DFT results

At the r²SCAN level, cubic Ni-In-Sn compound NiInSn in No. 216 shows a theoretical density of 8.27 g/cm³, an energy relative to the most stable decomposition products of -25 meV per atom, a cohesive energy of 3.61 eV/atom and a DOS at EF of 0.34 per eV per atom.
At the r²SCAN+rVV10 level, cubic inverse perovskite Sr₃SiO shows a theoretical density of 4.04 g/cm³, an energy relative to the most stable decomposition products of 12 meV per atom and a cohesive energy of 4.22 eV/atom.
According to r²SCAN, orthorhombic Mo-Re-Ir compound MoReIr₂ in No. 25 has a theoretical density of 19.10 g/cm³, an energy relative to the most stable decomposition products of -27 meV per atom, a cohesive energy of 7.21 eV/atom and a DOS at EF of 0.45 per eV per atom.
According to r²SCAN, tetragonal Bi₂Ca₆KSeCl₅ in No. 107 has a theoretical density of 3.49 g/cm³ and a cohesive energy of 3.77 eV/atom.